Computed values

With r²SCAN, we obtain for a neutral Fe vacancy in spinel FeCr2S4 [Fd-3m] (28-atom cell) a density of states within about 0.4 eV of the Fermi level of 0.215 states/eV per atom, a spin polarisation near the Fermi level of 95.61 %, a net spin moment of the cell of 10 μB and a largest spin moment on one atom of 3.504 μB.

Calculations on a (110) film of Na2HgO2 (approximately 7 Å thick) with GGA-PBE yield an electron affinity of 2.83 eV.